m-hafnia, Bᵢ center, M_tot = 1 μ_B at q = +2, M_tot = 0 μ_B at q = +1, metastable state at q = +1
functional: HISS
remark: one charge is never the lowest (negative U); the host also self-traps holes; such barriers missed their lab check, and real ones can be far lower
classical barrier for hole capture at charge state +1 (configuration-coordinate diagram): 1.24 eV
Marcus hole-capture barrier, q = +1: 1.17 eV